First-principles data

| crystal | symmetry | method | remark | m_e* [m_e] |
|---|---|---|---|---|
| AlB5N6 | P-62m | GFN1-xTB (tight binding) | doubtful | 1.22 |
| NaHNb2O6 | R3, #146 | LDA | - | 1.14 |